At the r2SCAN+rVV10 level, orthorhombic GeTeS<sub>2</sub> in Pbcm shows a volume of 29.2 Å³ per atom.
At the r2SCAN meta-GGA level, a (10-14)-oriented surface of rhombohedral MgZrN<sub>2</sub> in R-3m shows an ionization potential of 4.19 eV.
According to r2SCAN+rVV10, monoclinic PbSiF<sub>6</sub> in C2/c has a volume of 12.0 Å³ per atom.
At the r2SCANh level, tetragonal Li<sub>5</sub>Zr<sub>5</sub>Os<sub>4</sub>AlSn<sub>5</sub> in I-4 shows a net magnetic moment of 0.00 μB per atom.
According to the bands' velocities (r2SCAN, with PBEsol's spin-orbit correction), 1T-TiTe<sub>2</sub> has a plasma energy in r2SCAN, with any correction for spin-orbit coupling of 2.25 eV.
According to r2SCAN meta-GGA, NaLi3Be2F8 in Pmma has a bulk modulus of 58 GPa.
According to r2SCAN meta-GGA, Pd3Pb2S2 in Pmmn has a shear modulus of 18 GPa and a Young's modulus of 50 GPa.
At the HSE06 hybrid DFT level, monoclinic GaAl<sub>7</sub>N<sub>8</sub> in Cm shows a calculated band gap with spin-orbit coupling of 5.24 eV, a density of 3.66 g/cm³ and an energy above competing phases of 3 meV/atom.
According to linear response in r2SCAN, B19 MoRh in Pmma (spin-orbit: if heavy) has an electron-phonon coupling λ of 0.62.
According to G0W0 with spin-orbit coupling, CsAlTiO4 in F-43m has a calculated band gap of 6.94 eV.
At the r2SCANh level, monoclinic Ca<sub>2</sub>(CN<sub>2</sub>)Cl<sub>2</sub> in C2/m shows a calculated band gap of 5.84 eV.
At the r2SCAN meta-GGA level, a (105)-oriented surface of tetragonal Mg<sub>4</sub>FeRh<sub>5</sub> in P4/mmm shows a work function of 4.35 eV.
As measured, TeO2 (P41212) has an optical gap of 3.5 eV. According to HSE06+D3, orthorhombic TeO<sub>2</sub> in Pca2<sub>1</sub> has a calculated band gap of 3.32 eV.
According to r2SCAN+rVV10, triclinic SmHgMo<sub>2</sub>O<sub>8</sub> in P-1 has a formation energy of -2.34 eV per atom.
According to r2SCAN+rVV10, rhombohedral BaSn<sub>2</sub>Sb<sub>2</sub> in R-3m (remark: without spin-orbit coupling) has a calculated band gap of 0.00 eV.
According to r2SCAN meta-GGA, a (0001)-oriented surface of rhombohedral Ti<sub>2</sub>Be<sub>2</sub>C<sub>3</sub> in R-3m has a surface energy of 1.88 J/m².